Simulation summary

- [Au(C2H8N2)(OH)(H2O)]2+ cation in aqueous media, square planar, singlet, ligand bound by 2 amine N; ligand, in any protonation state: ethylenediamine: ωB97M-V/SMD//B3LYP-D4 with no outer waters intrinsic atomic orbital charge on Au 1.43 e, intrinsic atomic orbital charge on the ethylenediamine ligand 0.84 e, intrinsic atomic orbital charge on the water ligand 0.24 e, intrinsic atomic orbital charge on the hydroxide ligand -0.51 e, intrinsic atomic orbital charge on the most positive H 0.466 e